WCo5PtAl (space group Amm2) by PBEsol+DMFT → largest long-lived d-shell local moment in the paramagnetic state 0.350 Bohr magnetons, largest unscreened (instantaneous) d-shell local moment 1.494 Bohr magnetons, m*/m_band 1.562
SrMg6Zn4 (space group P-6m2) by vdW-DF-C09 → E_f -0.11 eV per atom
RbK2P (space group P4/mmm), P4/mmm order with 67% unlike pairs by HSE06 (remark: doubtful: it includes the strain energy of another functional's geometry) → E_f 0.06 eV per atom
InSiTe₃, two-dimensional (2D) nanosheet, under an in-plane biaxial strain of -3% by GLLB-SC (remark: doubtful) → reciprocal of the direction-averaged inverse hole effective mass 0.295 m0
Sr₂MnTaO₆ (space group #225) by r2SCAN → magnetization M 0.40 μ_B/atom
CoCu₂ (space group #139) by WC → magnetization M 0.55 μ_B/atom
LaIrSbO₆ (space group #149), (0001) plane strained biaxially by -4.5% by LDA → DOS within ~0.2 eV of E_F 0.709 states/eV per atom, spin polarization ratio near the Fermi energy -52.67 %, maximum local spin moment 0.496 Bohr magnetons
cubic perovskite BaRuO₃, at p = 12 GPa by PBEsol (remark: doubtful) → polycrystalline P-wave velocity 6.846 km s⁻¹, transverse wave speed c_T in a polycrystalline solid 3.594 km s⁻¹, Debye temperature Θ_D from the average sound velocity 525.0 K
TbPtAs (space group #216) by r2SCAN → DOS within ~0.4 eV of E_F 0.179 states/eV per atom, spin polarization ratio near the Fermi energy -82.17 %, maximum local spin moment 5.877 Bohr magnetons
Hg2PbSiP4 (space group I-4) by HSE06 → theoretical smallest direct gap 0.627 eV, reciprocal of the direction-averaged inverse hole effective mass 0.121 m0
stannite Cu2CdSiTe4 (space group I-42m) by PBEsol → elastic constant C13 46.22 GPa, elastic constant C33 72.58 GPa, elastic constant C44 31.20 GPa, Poisson's ratio ν_H in the Hill approximation 0.320, polycrystalline P-wave velocity 3.828 km s⁻¹, transverse wave speed c_T in a polycrystalline solid 1.972 km s⁻¹
Ta₂Mn₄FeIr (space group #6) by N12 (remark: not the ground state) → DOS within ~0.2 eV of E_F 1.175 states/eV per atom, spin polarization ratio near the Fermi energy -9.59 %, maximum local spin moment 1.183 Bohr magnetons
rock salt HgSe (space group #225) by r2SCAN → E_f -0.12 eV per atom [measured: HgSe (α, F-43m): formation enthalpy = -57 kJ/mol (298.15 K, evaluated from vapour pressure, emf and solubility data)]
triclinic Mg₂V₂O₇ by HISS → theoretical VBM–CBM gap 5.39 eV
AgPS₃ (space group #71) by PBEsol (remark: doubtful: it relaxed to a cell whose proportions differ from the given one's by over 8%) → index of refraction at 193 nm 2.522, k (193 nm) 1.381, direction-averaged n(0) 2.457
Pb₂AlTaO₆ (space group #123) by GW (G0W0 from HSE06) → theoretical VBM–CBM gap 3.09 eV
Sc₂Pt₈P (space group #123) by r2SCAN → DOS within ~0.4 eV of E_F 0.370 states/eV per atom
Sn2WMoS8 (space group P3m1), -1% uniaxial strain along [1-100] by r2SCAN+D3(BJ) → uniaxial stress σ (positive in tension) -2.165 GPa
Cd₄Hg₂SeSTe₄ (space group #21), (001) plane strained biaxially by +0.5% by HSE06 → unit-cell parameter a 6.430 Å, b 19.14 Å, unit-cell edge length c 6.357 Å, mass density 6.251 g/cm³, average nearest-neighbour interatomic distance 2.722 Å, shortest bond length from Se to its first coordination sphere 2.709 Å
Mn₃Si₂Te₆ (space group #163), at p = 3 GPa by PBEsol (remark: not the ground state) → magnetization M 0.94 μ_B/atom
ordered Sn₀.₅Ge₀.₅Se (space group #6) by r2SCAN+rVV10 (remark: doubtful) → effective mass of electrons 0.33 m0
Mg3N2 (space group P-3m1) by PET-OMat-S (machine-learned potential) → cell volume per atom 11.8 A^3/atom
SrNi₂P₂ (space group #139) by rMS-RPBEl → cell volume per atom 17.1 A^3/atom
ordered LaRuSn₀.₅Si₀.₅ (space group #99) by HSE12s+SOC → cell volume per atom 23.2 A^3/atom